First-principles data

Formula; Case; Functional; Remark; ¹⁷O quadrupolar coupling constant CQ [MHz]
sapphire (alumina); Si_{Al}–Zn_{Al} complex, charge -1, spin 1/2, about C1 symmetry, nucleus: O with 1 Si at 1.74 Å and 3 Al at 1.88 to 2.09 Å, 1.74 Å from the atom with the most spin; DD-PBE0 on HSE06 geometries; "this charge is never the stable one; the sign means little, as η is near 1"; -2.89